formula, space group, system, theory, remark, result
HfZrO4, Pc, "complex formed by lanthanum at the zirconium position and tungsten at the hafnium position, polar orthorhombic phase, Hf and Zr in alternate (001) planes, charge -2, spin 3/2, about C1 symmetry, nucleus: W with 6 O at 2.05 to 2.21 Å, part of the defect and with the most spin", PBEsol on HSE06 geometries, "transition-metal guests' couplings missed their lab check; the orbital term is left out, and may be large; the isotropic part lacks core polarization", dipolar hyperfine constant T(¹⁸³W) (A∥ = A_iso + 2T) -3.19 MHz
amorphous Al2O3 on amorphous SiO2, -, Al atom (bonded to 4 O at 1.73 to 1.85 Å; 2.3 Å from the defect's centre; 3.6 Å into the amorphous Al2O3 from the interface) at an O vacancy (charge 0; 5.2 Å into the amorphous Al2O3 from the interface) in a stack, r²SCAN ΔSCF on HSE06 geometries, atoms' shifts narrowly missed their lab check; one small model of the interface; the frozen core made Al's shifts 12% off in test molecules, Al 2p binding energy shift with respect to the same atom without the defect -0.44 eV
fluorinated (-111) facet of m-HfO2 carrying 18.3 F per nm², -, "recoil ejection of HfF from the surface, kick along the outward normal to the group HfF as a whole with ligands that it shared with its neighbours, which has 3 Hf-O, 3 Hf-F and 1 F-Hf bonds to the surface and whose Hf lies 2.23 Å below the highest atom, 1.31 nm² cell at 0 K, one trajectory after a recoil of 22.28 eV, the departing fragment being the kicked atoms with any ligands that hung on them, less any that have broken away", r²SCAN molecular dynamics, -, restoring force on the departing fragment at 103.39 fs 1.52 eV/Å; restoring force on the departing fragment at 127.19 fs 0.16 eV/Å; restoring force on the departing fragment at 151.1 fs 2.19 eV/Å; restoring force on the departing fragment at 179.19 fs -0.06 eV/Å; restoring force on the departing fragment at 206.18 fs -0.64 eV/Å; restoring force on the departing fragment at 233.1 fs 0.59 eV/Å
"hydroxylated wurtzite ZnO(10-10), with 3.0 terminal OH, 3.0 bridging OH and 3.0 H2O per nm²", -, "surface O atom (bonded to 3 Zn, and to Zr of the adsorbate; 1.4 Å below the adsorbate-free surface's top heavy atom) beside the adsorbed product of the step O-H* + ZrCl4 → O-ZrCl3* + HCl, coverage 0.75 per nm²", HSE06 ΔSCF on r²SCAN+rVV10 geometries, "its lab check passed, but had no case like this; the product may have lower forms", "O 1s core ionization energy (relative to the vacuum level of the surface with no adsorbate, calibrated using one experimental peak) 535.31 eV; ΔBE(O 1s) vs. the substrate peak 0.36 eV"
non-crystalline In–Ga–Zn oxide with [In]:[Ga]:[Zn] = 4:1:1, -, "O atom (neighbours Ga at 1.81 Å (which has 4 O), Zn at 1.96 Å (4 O), In at 2.11 Å (6 O)), defect-free, quenched sample 7, rearranged to a lower form, 1 eV broadening, energy scale calibrated to ZnO's measured peak", r²SCAN with a full core hole, not checked against measurements; a learned potential made the glass, "cross section at the 1st of 2 maxima in the O K-edge NEXAFS spectrum 0.88 Mb; O K-edge XANES peak height (absolute cross section, 2nd of 2 peaks) 0.98 Mb"
the gas-phase dissociation InH(NMe2)⁺ → InH + NMe2⁺ (rearranged), -, -, ωB97M-V//ωB97X-D3(BJ), not checked against measurements, energy change on dissociation at 0 K 0.35 eV
a shorted capacitor of polar (Pca21) ZrO2 (001) between Ti-ended TiN(111) electrodes, -, "8 cation planes thick, rock-salt TiN strained to fit the film, abrupt single-domain model, polarization counted from cubic fluorite, with 1 O added for each outermost cation at its top interface, at the bottom electrode", r²SCAN+rVV10, this method missed its lab check; includes any change in the interface's bonding, change in electron Schottky barrier height on polarization reversal (P away from minus toward the electrode) 0.41 eV; λ_eff 0.037 Å
wurtzite GaN, P63mc, "B on Ga's site next to a vacancy of N, net spin 0 μB at charge +3 and 1 μB at charge +2", HSE, one charge is never the lowest (negative U), ΔQ (+3/+2) 4.20 amu^½ Å; ΔR_max between charge states +3 and +2 0.28 Å